Within DFT-r2SCAN, an O atom (bonded to 2 Ga and 1 Zn; 3.00 Å from the defect) at an O vacancy (charge +2; the missing O was bonded to 2 Ga and 3 Zn; nearest metals Zn at 2.1 Å, Ga at 2.2 Å, Zn at 2.4 Å, Zn at 2.4 Å and Ga at 2.8 Å) in low-density a-InGaZnO4 model with ρ = 5.53 g·cm⁻³ (remark: not checked against measurements; a learned potential made the glass; includes a lasting rearrangement of the glass; without the cell's charged background, about 0.2 eV higher per unit of positive charge; with the core hole its sign may differ) is found to have an initial-state O 1s binding-energy shift (relative to its element's mean in the defect-free film) of -0.10 eV and an initial-state O 1s binding-energy shift (relative to the same atom without the defect) of 0.11 eV.